DFT (PBEsol) gives hexagonal C2SiTi(11-20) surface [#186] (7.9 Å thick) an ionisation energy of 4.38 eV.
DFT (PBE) gives Sb substituting for Ti in KLaTi2O6 [P4/mmm] (25% Sb) (remark: doubtful: the moment doesn't fit the electron count, so bands are partly filled on this k-mesh) a total spin moment per cell of 0.563 Bohr magnetons and a maximum atom-resolved spin moment of 0.358 Bohr magnetons.